We ran rev-vdW-DF2 on the reaction Ti(CH3CH(CH3)O)3(NH2)* + H* → Ti(CH3CH(CH3)O)2(NH2)* + CH3CH(CH3)OH* on N/Ti-terminated TiN(100) (remark: the saddle is only one stage's, and another may be higher; DFT didn't follow the whole path) and found that its Ti-O distance in the transition state (breaking bond) is 3.70 Å, its O-H distance in the transition state (forming bond) is 0.99 Å, its magnitude of the transition state's imaginary frequency (rigid slab) is 109 cm-1, its net Bader charge on the adsorbate in the transition state is -0.33 e and its zero-point correction to the forward barrier is 0.11 eV. We ran rev-vdW-DF2 on the reaction Ti(CH3CH(CH3)O)3(CH3C(CH3)O)* → Ti(CH3CH(CH3)O)3* + CH3C(CH3)O* on Si-terminated C49-TiSi2(021) (axes a < c < b) (remark: the barrier may be too low, as DFT didn't follow the whole path) and found that its Ti-O distance in the transition state (breaking bond) is 3.19 Å, its magnitude of the transition state's imaginary frequency (rigid slab) is 21 cm-1, its net Bader charge on the adsorbate in the transition state is -1.65 e and its zero-point correction to the forward barrier is -0.03 eV.